DFT results

PuGa6 (space group P4/nbm), Cd substituting for Ga (5-fold site), 1 in 24 by LDA (remark: not the ground state) -> density of states within about 0.4 eV of the Fermi energy 1.220 states/eV per atom, spin polarization near the Fermi level 72.17 %, maximum local spin moment 4.990 Bohr magnetons
Ag7Al3 (space group P1), neutral Ag vacancy (site 5 of 7), 30-atom cell by HSE -> density of states within about 0.4 eV of the Fermi energy 0.241 states/eV per atom